Calculated properties

[a collision-limit estimate on PBE0-D3(BJ)] gas-phase reaction Al(NMe2)(OiPr)2 → Al(OiPr)2 + NMe2 (remark: not checked against measurements): log10 of an upper bound on the high-pressure rate constant in s⁻¹ at 200 °C = -20.3, log10 of an upper bound on the high-pressure rate constant in s⁻¹ at 300 °C = -13.3, log10 of an upper bound on the high-pressure rate constant in s⁻¹ at 400 °C = -8.3
[a collision-limit estimate on ωB97M(2)//PBE0-D3(BJ)] gas-phase reaction Ti(MeCp)(NEtMe)3 → Ti(MeCp)(NEtMe)2 + NEtMe (remark: not checked against measurements): log10 of an upper bound on the high-pressure rate constant in s⁻¹ at 200 °C = -11.3, log10 of an upper bound on the high-pressure rate constant in s⁻¹ at 300 °C = -5.6, log10 of an upper bound on the high-pressure rate constant in s⁻¹ at 400 °C = -1.7